r2SCAN+rVV10 on rescaled rev-vdW-DF2 geometries run on C in place of one Ru atom 1.3 Å below the Al-terminated RuAl(100) surface, C relaxes off the site (remark: the same calculation in rev-vdW-DF2 missed its lab check on pure metals) finished: ΔE_f(C_Ru) vs. CH₄(g) − 2 H₂(g) and solid Ru = 4.34 eV, seg. energy (ref. like site at depth 4.3 Å, negative favors this site) = 0.12 eV
r2SCAN+rVV10//rev-vdW-DF2 run on splitting of surface-bound C₂H₂ into 2 surface-bound CH fragments on the (111) face of rhodium already carrying 6.0 CO per square nanometer, A = 1.01 nm² (remark: the same calculation in rev-vdW-DF2 missed its lab check on clean surfaces' barriers; any barrier to entering the layer is left out; the slab's lower magnetic state isn't used) finished: apparent activation energy relative to the gas-phase reactant = -2.41 eV